According to DFT (r2SCAN), Li1 O2 Rb1 (space group Pnma) has a bulk modulus B0 of 44 GPa.